With ωB97X-D3(BJ), we obtain for gaseous NbO(OMe)2⁻ (singlet, anion of: dimethoxooxoniobium) a shortest Nb-O distance (center to ligand) of 1.729 Å, a longest Nb-O distance (center to ligand) of 1.946 Å, a smallest O-Nb-O angle of 117 degrees and a largest O-Nb-O angle of 126 degrees.
Calculations on NbOI2-type monolayer NbOI2 (ε_xx = ε_yy = -4%, geometry optimized from a polar structure) with r2SCAN+rVV10 (remark: not checked against measurements; it has no polar well) yield a shortest Nb-O distance (Nb with 6 neighbors) of 1.87 Å, a longest Nb-O distance (Nb with 6 neighbors) of 1.88 Å, a shortest Nb-I distance (Nb with 6 neighbors) of 2.77 Å and a longest Nb-I distance (Nb with 6 neighbors) of 2.88 Å.
Calculations on B-Nb2O5 (C2/c) with rev-vdW-DF2 (remark: has imaginary modes) yield a shortest Nb-O distance of 1.810 Å and a shortest O-O distance of 2.645 Å.
Calculations on gaseous NbO(OH)⁻ (quartet, anion of: hydroxooxoniobium) with ωB97X-D3(BJ) (remark: a ground state's spin is unsure) yield a shortest Nb-O distance (center to ligand) of 1.739 Å, a longest Nb-O distance (center to ligand) of 2.017 Å and a O-Nb-O angle of 133 degrees.
Calculations on gaseous Nb(OEt)5 with PBE0-D3(BJ) yield a shortest Nb-O distance (centre to ligand) of 1.888 Å, a longest Nb-O distance (centre to ligand) of 1.913 Å, an intrinsic atomic orbital charge on the central Nb of 1.80 e and a Bader charge on the central Nb of 2.86 e.
Calculations on gaseous Nb(OtBu)5 with PBE0-D3(BJ) yield a shortest Nb-O distance (centre to ligand) of 1.884 Å, a longest Nb-O distance (centre to ligand) of 1.916 Å, an intrinsic atomic orbital charge on the central Nb of 1.79 e and a Bader charge on the central Nb of 2.89 e.
With ωB97X-D3(BJ), we obtain for gaseous NbO(OH)3 (name: trihydroxooxoniobium) a shortest Nb-O distance (center to ligand) of 1.694 Å, a longest Nb-O distance (center to ligand) of 1.904 Å, a smallest O-Nb-O angle of 109 degrees and a largest O-Nb-O angle of 110 degrees.
Calculations on gaseous Nb(OMe)5 with PBE0-D3(BJ) yield a shortest Nb-O distance (centre to ligand) of 1.883 Å, a longest Nb-O distance (centre to ligand) of 1.914 Å, an intrinsic atomic orbital charge on the central Nb of 1.81 e and a Bader charge on the central Nb of 2.86 e.
Calculations on gaseous Nb(OH)4⁻ (singlet, anion of: tetrahydroxoniobium) with ωB97X-D3(BJ) yield a shortest Nb-O distance (center to ligand) of 1.948 Å, a longest Nb-O distance (center to ligand) of 2.018 Å, a smallest O-Nb-O angle of 82 degrees and a largest O-Nb-O angle of 168 degrees.
Calculations on the NbOI2-type NbOBr2 monolayer (at +4% strain along the halogen-bridged axis with the other axis held, relaxed from a polar start) with r2SCAN+rVV10 (remark: not checked against measurements) yield a shortest Nb-O distance (Nb with 6 neighbors) of 1.83 Å, a longest Nb-O distance (Nb with 6 neighbors) of 2.04 Å, a shortest Nb-Br distance (Nb with 6 neighbors) of 2.59 Å and a longest Nb-Br distance (Nb with 6 neighbors) of 2.71 Å.
With ωB97X-D3(BJ), we obtain for gaseous Nb(OEt)5⁺ (doublet, cation of: pentaethoxoniobium) a shortest Nb-O distance (center to ligand) of 1.824 Å, a longest Nb-O distance (center to ligand) of 2.345 Å, a smallest O-Nb-O angle of 78 degrees and a largest O-Nb-O angle of 179 degrees.